Calculated properties

When Ag2As2S3TeSe2 (space group Cm) is calculated with DFT-PBE (remark: doubtful: the cell and its end members may not have kept one structure), the energy of mixing from Ag2As2S3Te3 and Ag2As2S3Se3 in the Cm structure is -5.476 meV/atom.